DFT results

Calculations on Li2Pd3 (P63/mmc) with r2SCAN meta-GGA yield a density of 7.93 g/cm³, an energy above the lowest-energy combination of other phases of 54 meV atom⁻¹, a cohesive energy E$_c$ of 3.42 eV/atom and a D(E$_F$) of 0.46 per eV per atom. With r2SCAN+rVV10, we obtain for orthorhombic BaTe$_4$ (Cmmm, orthorhombic) (NM calculation) a formation energy per atom of -0.7 eV/atom. Calculations on hexagonal Mo$_3$MgCaO$_8$ (P6$_3$mc, hexagonal) (temperature: 300) with Boltzmann equation in PET-MAD, on a structure that the potential relaxed and DFT didn't yield an average phonon thermal conductivity at 300 K from Boltzmann transport with an ML potential of 6.13 W/(m K), a largest principal value of the lattice thermal conductivity tensor at 300 K (machine learning interatomic potential, phonon BTE) of 7.43 W/(m K), a smallest eigenvalue of κ$_{lat}$ (ML potential, phonon BTE, T = 300 K) of 3.53 W/(m K), a max/min LTC anisotropy at 300 K (MLIP-BTE) of 2.11, a Tr(κ$_L$)/3 of the isotope-pure crystal at 300 K from the phonon Boltzmann equation with an ML interatomic potential of 6.28 W/(m K) and a mean relative phonon linewidth at 300 K (BTE, machine-learning potential) of 1.80 %. With r2SCANh, we obtain for Ti2PoO6 (C2/m) a formation energy per atom of -2.6 eV/atom.